crystal  system  method  remark  result
pristine (110) facet of Mo  ordered monolayer of the carboxylic acid C12H24O2 (R-COOH → RCOO* + ½ H2, R = undecyl), 4.09 molecules/nm², 2 per cell  rev-vdW-DF2  not checked against measurements; a carboxylate has bent over, and binds through its carbon too  reaction energy per molecule (from the uncoated surface and the gas, negative if favourable) -3.15 eV; reaction energy per area (from the uncoated surface and the gas, negative if favourable) -12.9 eV/nm²
pristine (111) facet of Cu  ordered monolayer of the phosphonic acid C6H7O3P (R-PO(OH)2 → RPO3* + H2, R = phenyl), 4.55 molecules/nm², 2 per cell  BEEF-vdW on rev-vdW-DF2 geometries  not checked against measurements  reaction energy per molecule (from the uncoated surface and the gas, negative if favourable) -0.57 eV; work function of the uncoated surface 4.99 eV
bare Pt(111)  ordered monolayer of the thiol C11H24S (R-SH → RS* + ½ H2, R = undecyl), 4.28 molecules per nm², 2 per cell  rev-vdW-DF2  not checked against measurements  reaction energy per molecule (from the uncoated surface and the gas, negative if favourable) -2.41 eV; reaction energy per area (from the uncoated surface and the gas, negative if favourable) -10.3 eV/nm²; work function of the uncoated surface 5.99 eV
bare TiN(100)  ordered monolayer of the alkyne C14H26 (R-C≡CH → RCC* + ½ H2, R = dodecyl), 3.74 molecules per nm², 1 per cell  r²SCAN+rVV10 on rev-vdW-DF2 geometries  not checked against measurements  reaction energy per molecule (from the uncoated surface and the gas, negative if favourable) -1.44 eV; work function of the uncoated surface 2.80 eV
clean anatase TiO$_{2}$(101) surface  ordered monolayer of the amine C18H39N (R-NH2 → RNH2*, R = octadecyl), 2.58 molecules/nm², 1 per cell  rev-vdW-DF2  not checked against measurements  reaction energy per molecule (from the uncoated surface and the gas, negative if favourable) -2.67 eV; reaction energy per area (from the uncoated surface and the gas, negative if favourable) -6.9 eV/nm²
(100)-oriented silicon (2x1 reconstruction, each dimer atom passivated by one hydrogen atom)  ordered monolayer of the alkene C12H7F17 (Si-H* + R-CH=CH2 → Si-CH2CH2R*, R = 1H,1H,2H,2H-perfluorodecyl), 3.38 molecules/nm², 2 per cell  optB88-vdW on rev-vdW-DF2 geometries  not checked against measurements  reaction energy per molecule (from the uncoated surface and the gas, negative if favourable) -2.64 eV
clean Cu$_{2}$O(111) surface  ordered monolayer of the thiol C11H24S (R-SH → RS* + H*, R = undecyl, H* on a surface anion), 3.23 molecules/nm², 1 per cell  BEEF-vdW on rev-vdW-DF2 geometries  not checked against measurements; a non-stoichiometric surface may be more stable; includes a rearrangement of the surface  reaction energy per molecule (from the uncoated surface and the gas, negative if favourable) -2.29 eV
bare monoclinic HfO2(001)  ordered monolayer of the sulfonic acid C8H18O3S (R-SO3H → RSO3* + H*, R = octyl, H* on a surface anion), 3.79 molecules per nm², 1 per cell  rev-vdW-DF2  not checked against measurements  reaction energy per molecule (from the uncoated surface and the gas, negative if favourable) -3.44 eV; reaction energy per area (from the uncoated surface and the gas, negative if favourable) -13.0 eV/nm²
(0001) face of beta-Si$_{3}$N$_{4}$ covered with 6.0 OH and 6.0 NH per nm²  ordered monolayer of the silanetriol C8H20O3Si (O-H* + R-Si(OH)3 → O-Si(OH)2R* + H2O, R = octyl), 4 molecules/nm², 2 per cell  rev-vdW-DF2  not checked against measurements; the silanes aren't cross-linked  reaction energy per molecule (from the uncoated surface and the gas, negative if favourable) -0.96 eV; reaction energy per area (from the uncoated surface and the gas, negative if favourable) -3.8 eV/nm²
pristine (111) facet of Au  ordered monolayer of the thiol C11H24S (R-SH → RS* + ½ H2, R = undecyl), 4.58 molecules/nm², 1 per cell  r²SCAN+rVV10 on rev-vdW-DF2 geometries  not checked against measurements; without the metal adatoms that real thiolates bind; without the herringbone reconstruction  reaction energy per molecule (from the uncoated surface and the gas, negative if favourable) -1.51 eV
pristine (0001) facet of Co  ordered monolayer of the sulfonic acid C4H10O3S (R-SO3H → RSO3* + ½ H2, R = butyl), 3.81 molecules/nm², 1 per cell  BEEF-vdW on rev-vdW-DF2 geometries  not checked against measurements  reaction energy per molecule (from the uncoated surface and the gas, negative if favourable) -1.09 eV; work function of the uncoated surface 5.14 eV
bare α-Al2O3(0001)  ordered monolayer of the thiol C11H24OS (R-SH → RS* + H*, R = 11-hydroxyundecyl, H* on a surface anion), 2.56 molecules per nm², 1 per cell  optB88-vdW on rev-vdW-DF2 geometries  not checked against measurements  reaction energy per molecule (from the uncoated surface and the gas, negative if favourable) -2.72 eV
clean (001) surface of monoclinic WO$_{3}$  ordered monolayer of the sulfonic acid C6H6O3S (R-SO3H → RSO3* + H*, R = phenyl, H* on a surface anion), 3.69 molecules/nm², 2 per cell  r²SCAN+rVV10 on rev-vdW-DF2 geometries  not checked against measurements; protons moved, so the layer isn't quite the equation's product  reaction energy per molecule (from the uncoated surface and the gas, negative if favourable) -1.69 eV
α-cristobalite SiO$_{2}$(101) surface with 4.9 single silanol groups per nm²  ordered monolayer of the aminosilane C10H17NSi (O-H* + R-SiMe2(NMe2) → O-SiMe2R* + HNMe2, R = phenyl), 2.45 molecules/nm², 2 per cell  BEEF-vdW on rev-vdW-DF2 geometries  not checked against measurements  reaction energy per molecule (from the uncoated surface and the gas, negative if favourable) -1.00 eV
pristine (110) facet of W  ordered monolayer of the phosphonic acid C12H11O3P (R-PO(OH)2 → RPO3H* + ½ H2, R = biphenyl-4-yl), 4.04 molecules/nm², 2 per cell  optB88-vdW on rev-vdW-DF2 geometries  not checked against measurements  reaction energy per molecule (from the uncoated surface and the gas, negative if favourable) -3.67 eV
pristine (0001) facet of Ru  ordered monolayer of the phosphonic acid C4H11O3P (R-PO(OH)2 → RPO3H* + ½ H2, R = butyl), 4.54 molecules/nm², 2 per cell  optB88-vdW on rev-vdW-DF2 geometries  not checked against measurements  reaction energy per molecule (from the uncoated surface and the gas, negative if favourable) -2.55 eV
pristine (111) facet of Rh  ordered monolayer of the thiol C4H10S (R-SH → RS* + ½ H2, R = butyl), 5.36 molecules/nm², 1 per cell  rev-vdW-DF2  not checked against measurements  reaction energy per molecule (from the uncoated surface and the gas, negative if favourable) -2.10 eV; reaction energy per area (from the uncoated surface and the gas, negative if favourable) -11.2 eV/nm²; work function of the uncoated surface 5.46 eV
bare monoclinic ZrO2(-111)  ordered monolayer of the thiol C10H5F17S (R-SH → RS* + H*, R = 1H,1H,2H,2H-perfluorodecyl, H* on a surface anion), 3.38 molecules per nm², 3 per cell  rev-vdW-DF2  not checked against measurements; protons moved, so the layer isn't quite the equation's product  reaction energy per molecule (from the uncoated surface and the gas, negative if favourable) -1.81 eV; reaction energy per area (from the uncoated surface and the gas, negative if favourable) -6.1 eV/nm²
bare wurtzite ZnO(10-10)  ordered monolayer of the phosphonic acid C12H27O3P (R-PO(OH)2 → RPO3H* + H*, R = dodecyl, H* on a surface anion), 3.98 molecules per nm², 2 per cell  r²SCAN+rVV10 on rev-vdW-DF2 geometries  not checked against measurements; a proton has passed between the heads, so the equation gives their average form  reaction energy per molecule (from the uncoated surface and the gas, negative if favourable) -4.03 eV